We ran HSE06 on cubic perovskite TlNiF3 (biaxially strained by -2% in the (110) plane) and found that its energy difference ΔE with respect to the unstrained lattice is 5.104 meV per atom and its direction-averaged in-plane stress σ_ip (positive for tension) is -3.014 GPa.
When orthorhombic BeSiN2 (biaxially strained by -1.5% in the (001) plane) is calculated with r²SCAN, the theoretical band gap E_g is 5.66 eV.
We ran HSE06+BSE on C4H5N3O2 [No. 1] (uniaxial strain ∥ [100]: +3%) and found that its E_B of the lowest-lying direct exciton is 2.655 eV and its optical gap (lowest bright exciton) is 2.261 eV.
We ran LDA on Cs2CdSnTeSe3 [No. 36] (remark: doubtful: it includes the strain energy of another functional's geometry) and found that its energy relative to the ordered Cm structure is -5.490 meV per atom.
We ran MACE-MPA-0 (machine-learned potential) on SrLa4Mg intermetallic [No. 123] and found that its elastic stiffness constant C44 is 22.11 GPa, its ν (Hill average) is 0.226, its v_L (polycrystal) is 3.224 km s⁻¹, its transverse acoustic velocity v_T in polycrystalline form is 1.919 km s⁻¹ and its Debye temperature (elastic) is 189.1 K.
We ran r²SCAN on RbSrSb (rubidium strontium antimonide) [No. 194] (at the lattice parameters of KSrSb) and found that its bulk modulus B is 32 GPa.
When SnSeO5 [No. 15] (at 3 GPa) is calculated with HSE06, the theoretical band gap E_g is 3.80 eV.
We ran HSE06 on TiNbW2Al12 intermetallic [No. 47] (uniaxial strain ∥ [100]: +1%) and found that its electronic density of states near the Fermi level (within about 0.4 eV) is 0.247 states/eV per atom.